compound & system & method & remark & optical (vertical) transition level ε_opt(+1→+2) with respect to the valence band maximum of amorphous InGaZn4O7 [eV] & structural relaxation energy after vertical charging, q = +1 to q = +2 [eV] & offset ΔQ of the potential energy minima in the configuration coordinate diagram, +2/+1 [amu^½ Å] \\
\hline
gallium interstitial near the heterointerface of an amorphous HfO2 film on amorphous InGaZn4O7 & 0.1 Å into the amorphous HfO2 from interface 2, bonded to 5 O at charge +3, bonded to 5 O at charge +1 & hybrid DFT (HSE06) & one site in one model; a metastable level; this method missed its lab check; includes rebonding & 1.56 & 0.55 & 15.4 \\